Computed values

| Crystal | Functional | Remark | Solute segregation energy from the preferred site in bulk molybdenum (negative for binding) [eV] |
|---|---|---|---|
| B diffusion along the Σ11 (332)[1-10] symmetric tilt grain boundary in bcc Mo | DFT (r2SCAN) | this method missed its lab check | -2.37 |